Calculated properties

tetragonal Hf₄CoCu in P4/mmm; DFT (r2SCAN); states at Fermi level with spin-orbit coupling: 0.64 per eV per atom; cohesive energy with spin-orbit coupling: 5.63 eV/atom